Simulation summary

Formula; Symmetry; System; Functional; Remark; Result
zinc-blende CdTe; -; cadmium vacancy, μ_tot(q = 0) = 0 μB, μ_tot(q = -1) = 1 μB; r2SCAN; "the spin is unsure; one charge is never the lowest (negative U); one vibration describes it poorly; from an extrapolated curve; such values missed their lab check"; Huang Rhys factor (charge 0, from the geometry of charge -1) 66
homonuclear pair of neutral lutetium atoms in isolation; -; most stable electronic state found, E = 0 for the dissociated atoms; scalar-relativistic PBE0; not checked against measurements; "interaction energy (0.9 Å apart) 425.6 eV; interaction energy (1 Å apart) 253.1 eV; interaction energy (1.1 Å apart) 154.8 eV; interaction energy (1.2 Å apart) 97.68 eV; interaction energy (1.3 Å apart) 62.30 eV; interaction energy (1.4 Å apart) 40.33 eV"
(011) slab of non-polar orthorhombic ZrO2 (space group 60, Pbcn); -; clean, lowest-energy termination found; r2SCAN+rVV10; "not checked against measurements; the Pbcn crystal isn't quite a minimum"; surface energy 1.93 J/m²
IrSi; Pnma; migration of the argon interstitial, Ar displaces a lattice Si atom and takes its site en route, slowest direction [001]; PBEsol + harmonic transition-state theory on rescaled r2SCAN geometries and vibrations; "not checked against measurements; the small cell strains the interstitial, raising its energy; the small cell strains the saddle, raising its energy; one saddle of the network is mostly a move of host atoms, with an assumed prefactor; a lower path may have been missed; most of the impurity would be trapped at vacancies, so a measured diffusivity would be lower"; "log10 of the diffusivity in m²/s (100 °C) -46.8; log10 of the diffusivity in m²/s (400 °C) -28.7; log10 of the diffusivity in m²/s (800 °C) -20.3; activation energy of diffusion (Arrhenius slope at 400 °C) 3.02 eV; log10 of the diffusion prefactor D0 in m²/s (400 °C) -6.1"
Mo; Im-3m; brittle cleavage along a (100) sheet of Rh solutes occupying Mo lattice sites, rhodium sheet concentration 2.52/nm², equivalent to 1 in every 4 primitive planar cells, neutral supercell, split at an interlayer distance of 1.58 Å; r2SCAN+rVV10 on r2SCAN geometries; "the same calculation in r2SCAN missed its lab check; r2SCAN probably overstates the clean faces' magnetism"; "change in the relaxed work of separation per Rh atom (its segregation energy from the crystal to the new surface, negative if it embrittles) -1.89 eV; relative change in the relaxed work of separation (from the pure crystal's) -10.2 %"
O(Hf)2 dangling-bond defect near the a-HfO2/ML-WSe2 interface; -; 1.2 Å into the amorphous HfO2 from interface 2, total charge 0, reaction: O-H + H′2 → O-H′ + HH′; RPBE; "one path at one site in one model; an end point may not be fully relaxed; not checked against measurements"; reaction energy (final less initial state) 0.00 eV
oxygen vacancy (V_O) in the vicinity of the HfO2/GaN(0001) interface; -; HfO2/GaN interface #2 (N-polar, (000-1)), 1.9 Å on the amorphous HfO2 side, bonded to 2 Hf; TASK; "one site in one model; one charge is only metastable; a nearby site is lower; a lower state of another sort isn't counted; includes a wider rearrangement of the stack; not converged with the cell's size; a lower structure may be missing; the same calculation in HSE06 missed its lab check"; "transition level above valence band of GaN (+2/+1) 3.16 eV; transition level above valence band of GaN (+2/-1) 3.21 eV"
antiferrodistortive O3SrTi; -; vacancy-aluminum pair (V_O–Al_Ti), charge +2, spin 1/2, on the O site with 4 Sr and 2 Ti at a mean 2.49 Å, about C1 symmetry, nucleus: Sr with 11 O at 2.63 to 2.88 Å, 2.78 Å from the atom with the most spin, mean of 2 alike; DD-PBE0 on HSE06 geometries; some of the distortion may be the host's own; "quadrupole coupling eQVzz/h of ⁸⁷Sr 16.8 MHz; net spin on the atom (in its Voronoi cell) 0.001 electrons"
[Au(C2H3O2)(H2O)](aq) + C2H3O2⁻(aq) ⇌ [Au(C2H3O2)2]⁻(aq) + H2O; -; ligand, in any protonation state: acetate; PBE0-D3(BJ)/SMD//B3LYP-D4 with 12 explicit outer waters; "the same calculation in ωB97M-V/SMD missed its lab check; the method's mean absolute error on like measurements is 3.3 log units"; log10 of the binding constant at 25 °C 1.4
β-Si3N4(0001) slab with 6.0 NH2 and 6.0 NH surface sites per nm²; -; "reaction N-H* + N-Sn(NMe2)3* → (N)2Sn(NMe2)2* + HNMe2 (later ligand exchange; following N-H* + Sn(NMe2)4 → N-Sn(NMe2)3* + HNMe2; the grafted Sn is bonded to one NH of the surface), 1.50 nm² supercell"; transition-state theory on rev-vdW-DF2//r2SCAN+rVV10; "r2SCAN+rVV10 missed its lab check on barriers; may be largely strain"; "log10 of the rate constant of crossing the barrier in s⁻¹ (100 °C) -0.9; log10 of the rate constant of crossing the barrier in s⁻¹ (200 °C) 1.9; log10 of the rate constant of crossing the barrier in s⁻¹ (300 °C) 3.8; log10 of the rate constant of crossing the barrier in s⁻¹ (400 °C) 5.1"
monoclinic HfO2; -; fluorine-niobium pair (F_i–Nb_Hf), minimum-energy configuration at every charge state; HSE06; "the supercell may bias an open shell's anisotropy; not checked against measurements"; "slope of the formation energy with tensile biaxial strain in the (001) plane (charge -1, Fermi level at the valence band top) 6 meV/%; slope of the formation energy with tensile strain under uniaxial stress along [100] (charge -1, Fermi level at the valence band top) -8 meV/%"
adsorbate-free α-MoO3(010); -; ligand transfer O* + SOF2 → O-SOF* + F*, which hands F to a top Mo atom (originally bonded to 6 O), 1.29 nm² surface cell; r2SCAN+rVV10; "not checked against measurements; the slab may be too thin"; "adsorption energy before reaction (negative if bound) -0.28 eV; reaction energy (from the separated reactants to the product) 0.27 eV"
interstitially incorporated N2 molecule in amorphous indium-gallium oxide (In:Ga molar ratio of 2:1); -; averaged over void-adjacent sites; DD-PBE0; "a learned potential made the glass; not checked against measurements; a lower hop is often missed; one hop doesn't show how mobile it is"; lowest single-hop barrier (charge 0, N2 moves to another place) 2.18 eV
a-InZnO (In:Zn = 1:1); -; "Zn atom (bonded to 4 O; 3.05 Å from the defect) at an O vacancy holding one H (charge +1; as H on metal; the missing O was bonded to 2 In and 2 Zn; nearest metals Zn at 1.9 Å, In at 2.1 Å, In at 2.2 Å, Zn at 2.3 Å and Zn at 3.0 Å)"; HSE06 on r2SCAN geometries; "such values missed their lab check; a learned potential made the glass"; quadrupole coupling C_Q of ⁶⁷Zn 28.1 MHz
a-In–Ga–Zn–O with cation ratio In:Ga:Zn = 1:4:1; -; "O atom (bonded to 2 In and 2 Ga; 3.69 Å from the defect) at interstitial H (charge -1; as a hydroxyl; nearest metals Ga at 2.2 Å, Ga at 2.7 Å, Ga at 2.7 Å, Ga at 2.8 Å and In at 3.0 Å)"; HSE06 on r2SCAN geometries; "such values missed their lab check; a learned potential made the glass; metals trap two of the electrons, and in HSE06 such forms are almost never as stable as charge +1; includes a lasting rearrangement of the glass"; quadrupole coupling C_Q of ¹⁷O 4.44 MHz
bare (111) surface of cubic bixbyite Y2O3; -; "O atom (in CHO2; bonded to C, and to Y of the surface) of reacted HCOOH (split into CHO2 (on Y) and H (on O)), coverage = 0.52/nm2"; r2SCAN on r2SCAN+rVV10 geometries; "other products may be lower; less sure, as electrons probably drifted into a level that the hole pulls down"; "Bader charge of O (with the core hole, counting its charge) -0.72 e; adsorbate's gain of Bader electrons with the core hole (which overstates the charge transfer) 0.19"
reaction Rh(hfac)(CO)2(g) + 3 O3(g) + 9/2 H2(g) → Rh(s) + CF3CHO(g) + CO2(g) + 3 CO(g) + 3 O2(g) + CH4(g) + H2O(g) + 3 HF(g); -; hfac: hexafluoroacetylacetonate; optB88-vdW//rev-vdW-DF2; this method missed its lab check, putting depositions too far uphill; "electronic reaction energy -10.38 eV; reaction free energy with each gas at 1 bar (200 °C) -13.70 eV; reaction free energy with each gas at 1 bar (300 °C) -14.49 eV; reaction free energy with each gas at 1 bar (400 °C) -15.25 eV"
interfacial Ru in the Cu(111)/Al2O3(0001) coincidence interface (alpha polymorph of Al2O3, O-terminated); -; one impurity atom per 0.72 nm², near-coincidence match of 13:4 surface cells, in-plane rotation 13.9°, misfit accommodated by straining Al2O3 -4.2% and -4.2%; r2SCAN; "not checked against measurements; an idealized interface, with no sites tried inside the Al2O3; the host has moments that may be an artifact"; segregation energy from a substitutional site in bulk Cu (negative if bound) (most stable site) -0.94 eV
amorphous In-Ga-Zn oxide (In:Ga:Zn = 1:2:1); -; "In atom (neighbours O at 2.02, 2.14, 2.16, 2.21 and 2.25 Å; nearest metal Ga at 3.27 Å), defect-free, quenched sample 6"; LAK ΔSCF on r2SCAN geometries; "not checked against measurements; a learned potential made the glass"; core-level In 3d binding-energy shift (relative to its element's mean in the defect-free film) 0.03 eV
a-InGaZnO4 with interstitial O; -; at a site where it rests at charge 0 as a peroxide ion, with O bonded to Ga at 1.86 Å, Ga at 2.25 Å, and O bonded to Zn at 1.92 Å, Fermi level at the conduction band minimum, against ½O2; DD-PBE0; "a learned potential made the glass; not checked against measurements, and a related check on crystals missed; one site in one model"; formation energy (charge -2) -2.39 eV
reaction SiH3N(CH3)2* → SiH2N(CH3)2* + H* on Si-terminated PtSi(011) (axes b < a < c) precovered with 3.8 N(CH3)2 per nm²; -; surface cell area 1.58 nm²; r2SCAN+rVV10//rev-vdW-DF2; "the same calculation in rev-vdW-DF2 missed its lab check on clean surfaces' barriers; it binds differently on the clean surface"; energy of the transition state less that on the clean surface, both relative to the gas 0.83 eV
bilayer of GaSe-type GaInS2 (S-Ga-In-S from the bottom) on ZrS2 midway between AbC AccA and AbC BaaB stacking; -; stacking notation starts at the bottom, capitals mark anions, common in-plane lattice imposed on the layers; r2SCAN+rVV10; not checked against measurements; "energy relative to AbC AccA stacking 18.76 meV per unit cell; interlayer spacing between the facing atomic planes 3.205 Å; electrostatic potential step (vacuum above minus below) -392.9 mV"
beryllium-doped HfO2, antipolar orthorhombic phase (Pbca), 3.12% of cation sites doped, 1.56% of oxygen sites vacant as compensation; -; in-plane lattice fixed to the polar phase's (111) plane at +2% biaxial strain, most stable orientation of this phase, one Hf31BeO63 special quasirandom structure; r2SCAN; not checked against measurements; energy relative to the polar Pca21 film 11.1 meV per formula unit
a-GaZnO (Ga:Zn = 1:5); -; "Ga atom (neighbours O at 1.81, 1.83 and 1.86 Å; H at 1.64 Å; nearest metal Zn at 2.88 Å; 1.64 Å from the defect) at an O vacancy holding two H (charge +2; as one H on metal and a hydroxyl; the missing O was bonded to 1 Ga and 3 Zn; nearest metals Ga at 1.7 Å, Zn at 2.1 Å, Zn at 2.1 Å, Zn at 2.3 Å and Zn at 3.4 Å)"; r2SCAN ΔSCF; "not checked against measurements; a learned potential made the glass; without the cell's charged background, about 0.2 eV higher per unit of positive charge"; core-level Ga 2p binding-energy shift (relative to its element's mean in the defect-free film) 0.13 eV
tetragonal GeO2; -; technetium incorporated on the germanium sublattice, charge +2, spin 1/2, about D2h symmetry, nucleus: O with 3 Ge at 1.88 to 1.93 Å, 3.33 Å from the atom with the most spin, mean of 4 alike; r2SCAN on HSE06 geometries; in a test radical the isotropic part was over 25% off the all-electron value; "isotropic ¹⁷O hyperfine coupling a -0.56 MHz; axial ¹⁷O hyperfine coupling b (A∥ = a + 2b) -0.26 MHz"
Cl_O in amorphous In-Ga-Zn-O (In:Ga:Zn = 5:1:3); -; -; DD-PBE0; "a learned potential made the glass; not checked against measurements; a lower hop is often missed; one hop doesn't show how mobile it is"; standard deviation over sites of the lowest single-hop barrier (charge +1, Cl moves to another place) 0.71 eV
fcc Cu with H at its Σ7 (111) twist grain boundary; -; interstitial solute, areal density 0.86 nm⁻²; r2SCAN + Landauer transport; "this method missed its lab check on pure metals' clean boundaries; the solute changed the boundary's structure; may not be converged"; "specific resistance added to the clean boundary's 0.005 fΩ m²; specific resistance 0.108 fΩ m²; mean electron reflection probability 10.8 %; Landauer conductance per area 0.9962 ×10¹⁵ S/m²"
amorphous SiO2 with a surface F coverage of 4.1 nm⁻²; -; "etch step (*O)SiF3 + HF(g) + HF(g) → *OH + HF(g) + SiF4(g) (HF breaking the last Si-O back bond, with a second HF as the proton's relay; once the site has reacted with 2 HF), Si site, reactant r(Si-F) = 1.56, 1.57, 1.57 Å and r(Si-O) = 1.60 Å, rupture of the 1.60 Å bond, A_cell = 1.45 nm²"; HSE06-D3(BJ)//r2SCAN+rVV10 with a ωB97M-V cluster correction; "r2SCAN+rVV10 missed its lab check on barriers; one patch of a glass that a learned potential made; one site of one small amorphous model; the surface is metastable, as it has a lower form"; "activation barrier (from the adsorbed state) 1.38 eV; transition-state energy (relative to the separated reactants) 0.45 eV; reverse barrier (from the adsorbed products) 0.96 eV"
4H-SiC; P63mc; interstitial P, with the pure elements as reservoirs; HSE06; "a lower state may be missing; the guest may have taken a host atom's site; an unsure finite-size correction; not checked against measurements"; formation energy with Fermi level at valence band top (charge +5) 3.96 eV
a-InZnO (In:Zn = 1:2); -; O atom (bonded to 1 In and 3 Zn at 1.97 to 2.16 Å) (the higher in coupling of 2 such), quenched, defect-free, sample ID 4; LAK on r2SCAN geometries; "such values missed their lab check; a learned potential made the glass"; quadrupole coupling C_Q of ¹⁷O -2.27 MHz
a-InGaO (In:Ga = 1:5); -; In atom (bonded to 6 O at 2.07 to 2.55 Å), quenched, defect-free, sample ID 5; r2SCAN with semicore states; "such values missed their lab check, which had only other elements; a learned potential made the glass"; quadrupole coupling C_Q of ¹¹⁵In -272 MHz
isolated Ni adatom on Pt(111) under 3% biaxial tensile strain; -; -; r2SCAN+rVV10; "this method missed its lab check on metal adatoms; the slab's magnetism may be an artefact"; adsorption energy from the free atom (negative if bound) -4.237 eV